First-principles data

r²SCAN+D4 predicts that ZrCl$_{2}$ (No. 194) has a density ρ of 4.10 g/cm3 and a ΔE vs. competing phases of -92 meV atom⁻¹. r²SCANh predicts that CdGa$_{25}$P$_{25}$S (No. 146) has a volume of 20.3 Å³/atom. r2SCAN gives MgAl (No. 221) a volume of 18.8 Å³/atom. HSE06 gives Y$_{2}$O$_{2}$S (No. 194) a lattice contribution to the thermal conductivity at 300 K, maximum over all directions (Boltzmann transport, HSE06) of 16.47 W/(m K). r2SCAN gives ZnAl2GeN4 (I-42m) a high-frequency dielectric constant of 4.86, a lowest zone-centre optical mode frequency of 194 cm^-1, a max. Gamma-point phonon frequency (incl. LO/TO splitting) of 858 cm^-1 and an average frequency ω$_{avg}$ of the polar lattice vibrations of 548 cm^-1. r²SCANh predicts that MgTe$_{2}$ (No. 58) has a magnetization M of 0.00 Bohr magnetons per atom. r2SCAN gives a (001)-oriented surface of NaSr$_{2}$Y$_{2}$AsS$_{4}$ (No. 12) a surface energy γ of 0.61 J/m2. r2SCAN gives Y$_{2}$Zr$_{3}$O$_{9}$ (No. 2) a high-frequency dielectric constant of 4.50, a lowest zone-centre optical mode frequency of 84 cm^-1, a max. Gamma-point phonon frequency (incl. LO/TO splitting) of 776 cm^-1 and an average frequency ω$_{avg}$ of the polar lattice vibrations of 172 cm^-1.